Simulation summary

HSE06+D3 run on orthorhombic Mo2SSe3 (Pmc2_1, no. 26) finished: unit-cell parameter a = 3.230 Å, b-axis lattice constant = 5.591 Å, c = 12.98 Å, density ρ = 6.530 g cm⁻³, mean NN distance = 2.443 Å, average spacing between adjacent layers = 6.490 Å
r2SCAN run on orthorhombic Ti3GeN (Cmcm, no. 63) finished: unit-cell parameter a = 3.171 Å, b-axis lattice constant = 10.44 Å, c = 8.068 Å